Calculated properties

formula & symmetry & theory & incompressibility [GPa] \\
\hline
VW5Sn & I4/mmm & r2SCAN & 206 \\
Ca-Ir-Pd-Al compound Ca$_2$IrPd$_7$Al$_2$ & Pmmm & r2SCAN & 126 \\
MgNiScTaO$_6$ & R3 & r²SCAN+U & 180 \\
Na-Mg-Sn compound Na$_2$MgSn & P6$_3$/mmc & r2SCAN & 26 \\
Ba$_7$Co$_2$Ta$_3$Nb$_2$O$_{21}$ & R-3m & r2SCAN & 150 \\
Gd-Rh compound Gd$_{25}$Rh$_{53}$ & P-3m1 & r2SCAN & 165 \\
Fe-Ni-Zn compound Fe$_3$Ni$_4$Zn & P4/mmm & r2SCAN & 187 \\
nickel silicide (Ni$_3$Si) & Pm-3m & r2SCAN & 241 \\